DFT results

orthorhombic zirconium triiodide (space group Pmmn); r²SCANh; calculated direct band gap 1.14 eV